DFT results

Compound; Symmetry; System; Functional; Remark; Result
Cu(111) (clean surface); -; reaction Cu(hfac)2 → Cu(hfac)* + hfac* (Cu(hfac)2 = bis(hexafluoroacetylacetonato)copper), in-plane cell area 1.48 nm²; RPBE//r²SCAN+rVV10; "r2SCAN+rVV10 missed its lab check on barriers; a lower, reacted state exists; the adsorbed molecule has a nearly broken bond"; reaction barrier from the adsorbed state -0.03 eV
C interstitial near the SiO2/4H-SiC(1-100) interface; -; 0.9 Å into the 4H-SiC from interface 1, bonded to 3 C at charge +2, bonded to 3 C + 1 Si at charge -4; DFT-HSE06; "one site in one model; the defect moves or rebonds away from this site"; "total spin magnetization in charge state -1 1 Bohr magnetons; shortest bond distance from the C atom, to a neighboring C, charge state -1 1.482 Å; intrinsic atomic orbital (IAO) partial charge of C in charge state -1 -0.05 e; Hirshfeld spin on the main spin-bearing atom, C, q = -1 0.31 Bohr magnetons"
aqueous equilibrium [Ag(CN)(H2O)2] + CN⁻ ⇌ [Ag(CN)2]⁻ + 2 H2O; -; ligand, in any protonation state: cyanide; ωB97M-V/SMD//B3LYP-D4 with no outer waters; "this method missed its lab check; the method's mean absolute error on like measurements is 8.1 log units"; "lg K for complex formation at 25 °C 15.9; standard molar Gibbs energy of reaction at 25 °C -90.9 kJ mol⁻¹"
zinc-blende GaAs; F-43m; vacancy of As next to a vacancy of Ga, in its lowest form at each charge; DD-r²SCAN; -; "minimum principal component of the elastic dipole tensor, charge state -2, Fermi level at the valence band maximum (positive for expansion) -18.2 eV; second-largest principal value of the elastic dipole tensor Pij at q = -2 with the Fermi level at the valence band edge (positive sign for expansion) -8.7 eV; maximum principal elastic dipole, charge -2, EF − E_VBM = 0 (positive for expansion) -6.9 eV"
Ag; Fm-3m; Ag-site Ca at the (111) ISF; PBEsol on rescaled r²SCAN geometries (VASP); not checked against measurements; ΔE_seg (site adjacent to the fault plane, nearest position, negative = segregation favored) -0.032 eV
gaseous methyl isocyanide (CNMe); -; N atom (bonded to 2 C), isolated molecule; PBEsol ΔSCF on r²SCAN+rVV10 geometries; -; "EB(N 1s) (E_vac = 0, calibrated to one experimental line) 406.75 eV; N 1s CLS relative to N coordinated to 3 H in an isolated NH3 molecule 1.23 eV"
dissociative ionization of gaseous SnCl2(C2H4) to SnCl2⁺ + C2H4 + 2e⁻ by electron impact; -; -; B2GP-PLYP-D3(BJ)//ωB97X-D3(BJ); not checked against measurements; thermochemical threshold at 0 K 10.34 eV
antiparallel PtSe2 bilayer at the midpoint of the sliding path from AbC AcB to AbC BaC; -; biaxial strain ε = +4%, site order: bottom to top, uppercase = anion; optB86b-vdW; "not checked against measurements; sensitive to the choice of valence shells"; "E − E(AbC AcB) 35.23 meV per unit cell; interlayer spacing d (between the facing atomic planes) 2.815 Å"
otherwise H-covered 4H-SiC(000-1) with bilayer steps; -; "band of the umbrella of SiH3 bonded to Si (one mode per cell) at the reacting site after the step SiH4(g) → SiH3* + H* (at an atom of a step's edge and the lower terrace's nearest (bare Si and bare C); with very narrow terraces), 2.6 nm² per periodic cell"; DFT-PBEsol; "not checked against measurements; the product may have lower forms"; surface-normal component of the infrared intensity per cell 40 km/mol
BN; F-43m; Mg on B's site, charge -1, atom: N with 3 B at 1.50 Å and 1 Mg at 1.82 Å, 1.8 Å from the defect; PBEsol ΔSCF on r²SCAN geometries; such values missed their lab check; N 1s core-level binding energy shift from the defect-free crystal -2.03 eV
SiH3OC(CH3)(CHC(CH3)(O)) on Pt(111); -; -; rev-vdW-DF2; a lower, chelated state may have been missed; d_max(Si-H) within the adsorbate 1.55 Å
Al(H3SiO4)2(H2O)4⁺ (aq); -; "octahedral, singlet, ligand bound by 2 O, protonated at O ×6; ligand, in any protonation state: silicate"; ωB97M-V/SMD//B3LYP-D4 with 12 explicit outer waters; -; intrinsic atomic orbital charge summed over the explicit outer waters 0.44 e